Computed values

MoO3 (P-62m) (gap: G0W0) was studied in the Bethe-Salpeter equation (on r2SCAN's bands), where its lowest singlet exciton binding energy from the Bethe–Salpeter equation equals 0.547 eV, its energy of the first bright exciton relative to the lowest singlet exciton equals 189 meV, its energy of the first non-dark singlet exciton relative to the lowest singlet equals 189 meV, its total oscillator strength of the first bright excitonic transition equals 0.62 per nm³, its first bright exciton's oscillator strength in its most strongly absorbed polarisation equals 1.9 per nm³ and its E(S1) − E(T1) equals 326.8 meV. matlockite-type neodymium oxychloride was studied in the Bethe-Salpeter equation (on r2SCAN's bands), where its lowest singlet exciton binding energy from the Bethe–Salpeter equation equals 0.361 eV and its energy of the first non-dark singlet exciton relative to the lowest singlet equals 134 meV. MoKSbO5 (P21/c) was studied in the Bethe-Salpeter equation (on r2SCAN's bands), where its lowest singlet exciton binding energy from the Bethe–Salpeter equation equals 1.310 eV, its E(S1) − E(T1) equals 352.1 meV, its first bright exciton's oscillator strength in its most strongly absorbed polarisation equals 2.7 per nm³, its total oscillator strength of the first bright excitonic transition equals 0.89 per nm³, its energy of the first non-dark singlet exciton relative to the lowest singlet equals 169 meV and its energy of the first bright exciton relative to the lowest singlet exciton equals 169 meV. Within the Bethe-Salpeter equation (on r2SCAN's bands), Si3O6At (C2/m) is found to have a lowest singlet exciton binding energy from the Bethe–Salpeter equation of 2.499 eV, an energy of the first bright exciton relative to the lowest singlet exciton of 1963 meV, an energy of the first non-dark singlet exciton relative to the lowest singlet of 1807 meV, a total oscillator strength of the first bright excitonic transition of 0.22 per nm³, a first bright exciton's oscillator strength in its most strongly absorbed polarisation of 0.6 per nm³ and an E(S1) − E(T1) of 589.4 meV. Within the Bethe-Salpeter equation (on r2SCAN's bands), B4P4H16F4 (P21/m) is found to have a lowest singlet exciton binding energy from the Bethe–Salpeter equation of 1.576 eV, an E(S1) − E(T1) of 575.4 meV, a first bright exciton's oscillator strength in its most strongly absorbed polarisation of 15.2 per nm³, a total oscillator strength of the first bright excitonic transition of 5.05 per nm³, an energy of the first non-dark singlet exciton relative to the lowest singlet of 0.000 meV and an energy of the first bright exciton relative to the lowest singlet exciton of 0.000 meV. Ta2SrN4 (P21) was studied in the Bethe-Salpeter equation (on r2SCAN's bands), where its lowest singlet exciton binding energy from the Bethe–Salpeter equation equals 0.387 eV, its energy of the first bright exciton relative to the lowest singlet exciton equals 0.000 meV, its energy of the first non-dark singlet exciton relative to the lowest singlet equals 0.000 meV, its total oscillator strength of the first bright excitonic transition equals 0.57 per nm³, its first bright exciton's oscillator strength in its most strongly absorbed polarisation equals 1.7 per nm³ and its E(S1) − E(T1) equals 78.9 meV. Within the Bethe-Salpeter equation (on r2SCAN's bands), GeNbCl8 (Cmmm) is found to have a lowest singlet exciton binding energy from the Bethe–Salpeter equation of 1.684 eV, an energy of the first non-dark singlet exciton relative to the lowest singlet of 1684 meV and an E(S1) − E(T1) of 393.6 meV. Sr3NiO4 (Cmcm) was studied in the Bethe-Salpeter equation (on r2SCAN's bands), where its lowest singlet exciton binding energy from the Bethe–Salpeter equation equals 1.921 eV, its energy of the first bright exciton relative to the lowest singlet exciton equals 1453 meV, its energy of the first non-dark singlet exciton relative to the lowest singlet equals 1447 meV, its total oscillator strength of the first bright excitonic transition equals 0.27 per nm³, its first bright exciton's oscillator strength in its most strongly absorbed polarisation equals 0.8 per nm³ and its E(S1) − E(T1) equals 654.7 meV. Na8(NO3)6(O2) (R-3) was studied in the Bethe-Salpeter equation (on r2SCAN's bands), where its lowest singlet exciton binding energy from the Bethe–Salpeter equation equals 2.679 eV, its energy of the first non-dark singlet exciton relative to the lowest singlet equals 637 meV and its E(S1) − E(T1) equals 431.2 meV. Ti2PbO6 (C2/m) was studied in the Bethe-Salpeter equation (on r2SCAN's bands), where its lowest singlet exciton binding energy from the Bethe–Salpeter equation equals 0.219 eV, its E(S1) − E(T1) equals 23.8 meV and its energy of the first non-dark singlet exciton relative to the lowest singlet equals 111 meV. GeSiF6 (C2/c) was studied in the Bethe-Salpeter equation (on r2SCAN's bands), where its lowest singlet exciton binding energy from the Bethe–Salpeter equation equals 1.486 eV, its energy of the first bright exciton relative to the lowest singlet exciton equals 0.000 meV, its energy of the first non-dark singlet exciton relative to the lowest singlet equals 0.000 meV, its total oscillator strength of the first bright excitonic transition equals 5.95 per nm³, its first bright exciton's oscillator strength in its most strongly absorbed polarisation equals 17.9 per nm³ and its E(S1) − E(T1) equals 2089.1 meV. Within the Bethe-Salpeter equation (on r2SCAN's bands), TaSb3O8 (P-1) (gap: G0W0) is found to have a lowest singlet exciton binding energy from the Bethe–Salpeter equation of 0.248 eV, an energy of the first bright exciton relative to the lowest singlet exciton of 0.000 meV, an energy of the first non-dark singlet exciton relative to the lowest singlet of 0.000 meV, a total oscillator strength of the first bright excitonic transition of 0.34 per nm³, a first bright exciton's oscillator strength in its most strongly absorbed polarisation of 1.0 per nm³ and an E(S1) − E(T1) of 46.2 meV. sodium antimonite (Pca21) (gap: G0W0) was studied in the Bethe-Salpeter equation (on r2SCAN's bands), where its lowest singlet exciton binding energy from the Bethe–Salpeter equation equals 0.828 eV, its energy of the first bright exciton relative to the lowest singlet exciton equals 0.000 meV, its energy of the first non-dark singlet exciton relative to the lowest singlet equals 0.000 meV, its total oscillator strength of the first bright excitonic transition equals 2.34 per nm³, its first bright exciton's oscillator strength in its most strongly absorbed polarisation equals 7.0 per nm³ and its E(S1) − E(T1) equals 467.7 meV. TaAgRb2Se4 (Fddd) was studied in the Bethe-Salpeter equation (on r2SCAN's bands), where its lowest singlet exciton binding energy from the Bethe–Salpeter equation equals 0.802 eV, its energy of the first bright exciton relative to the lowest singlet exciton equals 286 meV, its energy of the first non-dark singlet exciton relative to the lowest singlet equals 8 meV, its total oscillator strength of the first bright excitonic transition equals 0.13 per nm³, its first bright exciton's oscillator strength in its most strongly absorbed polarisation equals 0.4 per nm³ and its E(S1) − E(T1) equals 212.1 meV. rubidium tin trichloride (Pnma) (gap: G0W0) was studied in the Bethe-Salpeter equation (on r2SCAN's bands), where its lowest singlet exciton binding energy from the Bethe–Salpeter equation equals 0.686 eV, its energy of the first bright exciton relative to the lowest singlet exciton equals 0.000 meV, its energy of the first non-dark singlet exciton relative to the lowest singlet equals 0.000 meV and its E(S1) − E(T1) equals 804.3 meV. Within the Bethe-Salpeter equation (on r2SCAN's bands), N2H8K10NaZn6RhF28 (P1) is found to have a lowest singlet exciton binding energy from the Bethe–Salpeter equation of 4.386 eV, an E(S1) − E(T1) of 584.5 meV and an energy of the first non-dark singlet exciton relative to the lowest singlet of 3880 meV.